First-principles data

r2SCAN+D3(BJ) predicts that C12H12Cl4AuN2 (P-1) (at 1 GPa) has a length of lattice vector a of 6.551 Å, a lattice constant b of 7.277 Å, a unit cell dimension c of 8.134 Å, a ρ_calc of 2.554 g cm⁻³, a mean nearest-neighbour distance of 1.304 Å and a distance from carbon to the closest atom in its first coordination shell of 1.078 Å.